Simulation summary

With PBEsol+DMFT, we obtain for monoclinic MgV2S6 (C2/m) (+1.5% isotropic strain within the (001) plane) a largest paramagnetic-state d-shell local moment at long times of 0.085 μB and a largest instantaneous d-shell moment m_inst of 1.716 μB.
With PBEsol+DMFT, we obtain for rhombohedral TiSnPtS6 (R3) (+2.4% isotropic strain within the (0001) plane) a largest paramagnetic-state d-shell local moment at long times of 0.000 μB and a largest instantaneous d-shell moment m_inst of 1.390 μB.